Compound  Case  Method  Remark  Result
a Ge vacancy near the interface of GeO2 on Ge(001)  3.5 Å into the Ge from interface 1, at a site bonded to 4 Ge  DFT-HSE06  one site in one model; a nearby site is lower; a lower state of another sort isn't counted; not converged with the cell's size; this method missed its lab check  -1/-2 CTL with respect to the VBM of Ge 0.23 eV; thermodynamic transition level (-1/-2), energy below the conduction band minimum of Ge 0.43 eV; ε(-1/-2) − E_VBM, a-GeO2 3.77 eV; trap depth below the conduction band of amorphous GeO2, -1/-2 transition 1.41 eV
Ge monovacancy near the interface between Al2O3 and Ge(001)  0.6 Å into the Ge from interface 1, the upper (001) face of Ge against Al2O3, at a site bonded to 2 Ge + 2 O  TASK  one site in one model; one charge is only metastable; includes a wider rearrangement of the stack; the carrier is trapped on other atoms nearby; its rebonding leaves an atom further out short of a bond; not converged with the cell's size; the same calculation in HSE06 missed its lab check  0/-1 CTL with respect to the VBM of Ge -0.21 eV; -1/-2 CTL with respect to the VBM of Ge 0.79 eV